Formula, System, Method, Remark, Harm. freq. [cm⁻¹]
"hydroxylated α-cristobalite SiO2(101) (single silanols, 4.9 OH/nm²)", "band of the bend of CH bonded to two C and Ru (the 2nd highest in wavenumber of 6 such; one mode per cell) at the reacting site after the step O-H* + RuCpEt(CO)2 → O-Ru(C5H5)(CO)2* + C2H6, 1.6 nm² surface cell", GGA-PBEsol, such values missed their lab check in r2SCAN+rVV10; the product may have lower forms, 1225